{"compound": "AgAu2InSb", "space_group": "P3m1", "system": "(11-20) slab, 6.4 Å film", "method": "DFT (r2SCAN)", "remark": "doubtful", "density of states within about 0.2 eV of the Fermi level [states/eV per atom]": 0.362}
{"compound": "SnTi2", "system": "slab cut parallel to the (10-10) plane, about 8 Å thick, with Pb for the outermost Sn", "method": "WC", "density of states within about 0.2 eV of the Fermi level [states/eV per atom]": 1.174}
{"compound": "TiRh5", "space_group": "Cmmm", "system": "(100) surface, 3.8 Å film", "method": "DFT (PBEsol)", "density of states within about 0.2 eV of the Fermi level [states/eV per atom]": 1.758}
{"compound": "Co4FePt", "space_group": "P6/mmm", "system": "(10-10) slab, 3.5 Å film", "method": "hybrid DFT (HSE06)", "remark": "doubtful: the cells may be in different spin or electronic states, so their differences needn't come from the stated change", "density of states within about 0.2 eV of the Fermi level [states/eV per atom]": 0.179, "spin polarisation near the Fermi level [%]": 48.05, "largest spin moment on one atom [μB]": 3.289}
{"compound": "La3NSeTe", "space_group": "P2_1/m", "system": "(010) slab, 8.4 Å film", "method": "hybrid DFT (HSE06)", "density of states within about 0.2 eV of the Fermi level [states/eV per atom]": 0.504}
{"compound": "Sc2SnZn2", "space_group": "P4/mbm", "system": "(100) slab, 10.2 Å film", "method": "hybrid DFT (HSE06)", "density of states within about 0.2 eV of the Fermi level [states/eV per atom]": 0.488}
{"compound": "SbSe2", "space_group": "P-3m1", "system": "2D sheet, 5 layers", "method": "vdW-DF2", "density of states within about 0.2 eV of the Fermi level [states/eV per atom]": 0.808}
{"compound": "D019 Fe3Ge", "space_group": "P63/mmc", "system": "(10-10) surface, 8.8 Å film", "method": "DFT (r2SCAN)", "density of states within about 0.2 eV of the Fermi level [states/eV per atom]": 0.566, "spin polarisation near the Fermi level [%]": -40.40, "largest spin moment on one atom [μB]": 2.741}
{"compound": "Co5Ni2", "space_group": "C2/m", "method": "vdW-DF2", "density of states within about 0.2 eV of the Fermi level [states/eV per atom]": 1.035, "spin polarisation near the Fermi level [%]": -69.81, "largest spin moment on one atom [μB]": 1.602}
{"compound": "B2GdRu2", "space_group": "Fddd", "system": "(001) slab, 4.9 Å film", "method": "DFT (r2SCAN)", "density of states within about 0.2 eV of the Fermi level [states/eV per atom]": 0.430, "spin polarisation near the Fermi level [%]": 6.09, "largest spin moment on one atom [μB]": 6.803}
{"compound": "Ag3Al3Cu2", "space_group": "P3m1", "system": "(11-20) slab, 7.1 Å film", "method": "r2SCAN+D4", "density of states within about 0.2 eV of the Fermi level [states/eV per atom]": 0.296}
{"compound": "Ga2La3Ni4", "space_group": "C2/m", "system": "(010) slab, 6.3 Å film", "method": "vdW-DF2", "density of states within about 0.2 eV of the Fermi level [states/eV per atom]": 0.874}
{"compound": "HfMgSc2", "space_group": "P4/mmm", "system": "(110) slab, 11.3 Å film", "method": "WC", "density of states within about 0.2 eV of the Fermi level [states/eV per atom]": 1.422}
{"compound": "CoHfSi3", "space_group": "Cmmm", "system": "(010) slab, 10.2 Å film", "method": "DFT (r2SCAN)", "density of states within about 0.2 eV of the Fermi level [states/eV per atom]": 0.711}
{"compound": "Ag2PdSc3", "space_group": "P4/mmm", "system": "(110) slab, 9.4 Å film", "method": "DFT (PBEsol)", "density of states within about 0.2 eV of the Fermi level [states/eV per atom]": 0.974}
{"compound": "DyTl", "space_group": "Pm-3m", "system": "(110) slab, 8.0 Å film", "method": "DFT (PBEsol)", "density of states within about 0.2 eV of the Fermi level [states/eV per atom]": 4.138, "spin polarisation near the Fermi level [%]": -83.98, "largest spin moment on one atom [μB]": 4.548}
{"compound": "Au4In2Sb", "space_group": "R-3m", "method": "OFR2", "density of states within about 0.2 eV of the Fermi level [states/eV per atom]": 0.414}
{"compound": "AgCa2In", "space_group": "Fm-3m", "system": "(110) slab, 7.9 Å film", "method": "v2-sregTM", "density of states within about 0.2 eV of the Fermi level [states/eV per atom]": 0.752}
{"compound": "IrMo", "space_group": "P4/mmm", "method": "LDA (VWN)", "density of states within about 0.2 eV of the Fermi level [states/eV per atom]": 0.536, "mean Fermi velocity [10⁵ m/s]": 7.146}
{"compound": "Ga6Sr", "space_group": "P4/nbm", "system": "(101) slab, 7.2 Å film", "method": "hybrid DFT (HSE06)", "remark": "doubtful", "density of states within about 0.2 eV of the Fermi level [states/eV per atom]": 0.331}
{"compound": "Al2Ga2N3P", "space_group": "R3m", "method": "DFT (r2SCAN)", "density of states within about 0.2 eV of the Fermi level [states/eV per atom]": 0.076}
{"compound": "FeCo2", "space_group": "C2/m", "system": "(110) surface, 6.8 Å film", "method": "hybrid DFT (HSE06)", "density of states within about 0.2 eV of the Fermi level [states/eV per atom]": 0.223, "spin polarisation near the Fermi level [%]": -8.12, "largest spin moment on one atom [μB]": 3.285}
{"compound": "Cu2Al", "space_group": "P-3m1", "system": "(10-10) surface, 3.6 Å film", "method": "r2SCAN+D3(BJ)-ATM", "density of states within about 0.2 eV of the Fermi level [states/eV per atom]": 0.540}
{"compound": "Ba3Bi4In2", "space_group": "C2/m", "system": "(010) slab, 9.8 Å film", "method": "DFT (r2SCAN)", "density of states within about 0.2 eV of the Fermi level [states/eV per atom]": 0.401}
{"compound": "IrSrTa", "space_group": "P4/nmm", "system": "(100) slab, 11.3 Å film", "method": "MVS", "density of states within about 0.2 eV of the Fermi level [states/eV per atom]": 0.882}
{"compound": "AgBi6In12", "space_group": "R-3", "system": "(10-11) slab, 16.2 Å film", "method": "hybrid DFT (HSE06)", "density of states within about 0.2 eV of the Fermi level [states/eV per atom]": 0.396}
{"compound": "AlHf2", "space_group": "I4/mcm", "system": "(100) slab, 6.8 Å film", "method": "r2SCAN+rVV10+SOC", "density of states within about 0.2 eV of the Fermi level [states/eV per atom]": 0.744}
{"compound": "In3Zn2", "system": "slab cut parallel to the (100) plane, about 11 Å thick, with Ga for the outermost In", "method": "optB86b-vdW", "remark": "doubtful", "density of states within about 0.2 eV of the Fermi level [states/eV per atom]": 0.466}
{"compound": "Au4Pd3Y", "space_group": "I4/mmm", "system": "(100) slab, 4.1 Å film", "method": "DFT (PBEsol)", "remark": "doubtful", "density of states within about 0.2 eV of the Fermi level [states/eV per atom]": 0.422}
{"compound": "AlIr3V2", "space_group": "P4/mmm", "system": "(110) slab, 5.9 Å film", "method": "DFT (r2SCAN)", "density of states within about 0.2 eV of the Fermi level [states/eV per atom]": 0.916}
{"compound": "GeLaMg2Sn", "space_group": "I4mm", "system": "(100) slab, 6.6 Å film", "method": "DFT (PBEsol)", "remark": "doubtful", "density of states within about 0.2 eV of the Fermi level [states/eV per atom]": 0.867}
{"compound": "AgBaBi", "space_group": "P-6m2", "method": "DFT (PBEsol)", "density of states within about 0.2 eV of the Fermi level [states/eV per atom]": 0.189, "mean Fermi velocity [10⁵ m/s]": 2.687}